Cu on In's site near the interface of amorphous HfO2 on amorphous In2O3, 3.2 Å into the amorphous In2O3 from interface 1 by HISS (remark: one site in one model; a metastable level in HSE06; the glass itself may hold the carrier; includes a wider rearrangement of the stack; involves a charge at which the stack's own anions bond to each other) -> transition level above valence band of amorphous In2O3 (+1/0) 2.47 eV